DFT results

Cd2MnI6 in P-31m, No. 162 was studied in LDA (VWN), where its magnetic moment equals 0.6 μB per atom.
Within optPBE-vdW, TaNbP2 in Pmm2 (-0.75% biaxial strain in the (010) plane) is found to have a density of states within about 0.2 eV of the Fermi level of 0.114 states/eV per atom, an energy relative to the unstrained cell of 1.911 meV/atom and a mean in-plane stress, positive in tension of -2.386 GPa.
Mg3AuAl3Si2 in P-62m, No. 189 was studied in PET-OMat-S (machine-learned potential), where its elastic constant C44 equals 35.06 GPa, its Poisson's ratio (Hill average) equals 0.290, its longitudinal speed of sound in a polycrystal equals 5.554 km/s, its transverse speed of sound in a polycrystal equals 3.020 km/s and its elastic Debye temperature equals 383.5 K.
Within DFT-PBEsol, ordered InP0.2As0.8 in Imm2, No. 44 is found to have a volume of 28 Å³ per atom.
Within HSEsol, ordered Cu2ZnSnSe3.5S0.5 in P1, No. 1 is found to have a calculated band gap of 0.7 eV.
Pt4ZrS5Se5 in P3m1, No. 156 was studied in r2SCAN+D3(BJ), where its density equals 7.638 g/cm³, its mean distance to the nearest neighbour equals 2.476 Å, its lattice constant a equals 3.649 Å, its lattice constant c equals 26.90 Å and its mean distance from the Pt site to its 6 nearest neighbours equals 2.454 Å.
Sc2Rh6B in Fm-3m was studied in PET-MAD-S 1.6 (machine-learned potential), where its formation energy equals -0.8 eV per atom.
LiCuInAlTeS3 in P1, No. 1 was studied in DFT-PBEsol, where its formation energy equals -0.8 eV per atom.
Within r2SCAN+SOC, Ti4AuAg in P4/mmm, No. 123 is found to have a formation energy of -0.2 eV per atom.
Within DFT-HSE06, diniobium carbide in P-3m1, No. 164 (remark: without LO-TO splitting) is found to have a highest zone-center phonon of 644 cm⁻¹.
Within DFT-PBEsol, Sr2Sc in I4/mmm, No. 139 (remark: doubtful) is found to have a density of states within about 0.2 eV of the Fermi level of 1.697 states/eV per atom, a Drude plasma energy (mean over directions) of 1.685 eV, a Drude plasma energy (in the basal plane) of 1.860 eV and a Drude plasma energy (along c) of 1.263 eV.
Pt2InZn in Pmmm was studied in MS0, where its density of states within about 0.2 eV of the Fermi level equals 0.218 states/eV per atom.
Ta2Nb2VN5 in P3m1 was studied in DFT-HSE06 (remark: doubtful: it includes the strain energy of another functional's geometry), where its formation energy equals -1.3 eV per atom.
Within DFT-PBEsol, Cd5Hg2S6Se in Imm2, No. 44 (uniaxially strained by -1% along [100]) (remark: without LO-TO splitting) is found to have a highest zone-center phonon of 285 cm⁻¹.
Within r2SCAN+SOC, Ta4NbVC3 in P3m1 is found to have a volume of 13 Å³ per atom.
ZrAgGa in P-6m2, No. 187 was studied in DFT (LDA), where its volume equals 17 Å³ per atom.
ordered Mg0.5Hg0.5SnP2 in I-4, No. 82 was studied in DFT-r2SCAN, where its density equals 4.827 g/cm³, its mean distance to the nearest neighbour equals 2.531 Å, its lattice constant a equals 5.910 Å, its lattice constant c equals 11.55 Å and its mean distance from P to its 4 nearest neighbours equals 2.540 Å.
Within rVV10, H2AsPZrO6 in P3, No. 143 is found to have a formation energy of -1.9 eV per atom.
Within DFT-r2SCAN, ordered BaSe0.8Te0.2 in Immm, No. 71 is found to have a volume of 38 Å³ per atom.
Within DFT-PBEsol, IrNi in P4/mmm is found to have a phonon-limited resistivity at 300 K of 8 μΩ cm.
Fe2CoIr6 in P-31m, No. 162 was studied in DFT-HSE06, where its density of states within about 0.4 eV of the Fermi level equals 0.572 states/eV per atom, its spin polarisation near the Fermi level equals 5.17 %, its highest zone-centre vibration of the computed cell equals 300.1 cm⁻¹, its largest spin moment on one atom equals 3.550 μB and its energy of mixing from FeIr2 and CoIr2 in the P-3m1 structure equals -16.74 meV/atom.
Within DFT-PBEsol, Mg4SiGe3N8 in P1 is found to have a formation energy of -0.8 eV per atom.
Ba2ZnGe in Fm-3m, No. 225 (lattice fixed to that of Ba2ZnSn) was studied in DFT-r2SCAN, where its calculated band gap equals 0.0 eV.
Within LAK, ZrSi2C3 in Imm2, No. 44 is found to have a calculated band gap of 0.9 eV.